Compound & Space group & System & Method & DOS within ~0.4 eV of E$_F$ [states/eV per atom] & E$_{strain}$ [meV/atom] & Average in-plane stress (σ$_{xx}$ + σ$_{yy}$)/2 (tensile > 0) [GPa] \\
\hline
tetragonal AuCuLi$_8$ & I4$_1$/a & (001)-plane biaxial strain: +1% & GGA-PBEsol & 0.373 & 0.356 & 0.321 \\